At the r2SCAN level, LiSrCuCl6 in P312 shows an electron effective mass of 2.69 m₀.
According to r2SCAN, rhombohedral Al5In2Sb4As3 in R3m has an electron effective mass of 0.08 m₀.
According to N12, trigonal lithium thallium sulfide LiTlS in P3m1 has an electron effective mass of 0.47 m₀.
At the r2SCAN level, monoclinic Ge2BiGaTe5 in Cm shows an electron effective mass of 0.24 m₀.
According to AM05, monoclinic magnesium hafnium zirconium nitride Mg2HfZrN4 in P2/m (remark: doubtful) has an electron effective mass of 0.34 m₀.
According to r2SCAN, monoclinic AlKSeS in C2 has an electron effective mass of 0.36 m₀.
According to PBEsol, AgBa2ReO6 in Fm-3m (remark: doubtful: two programs disagree under PBEsol) has an electron effective mass of 4.54 m₀.
At the r2SCAN level, monoclinic lithium scandium iodide LiScI4 in P2/m (remark: doubtful) shows an electron effective mass of 1.05 m₀.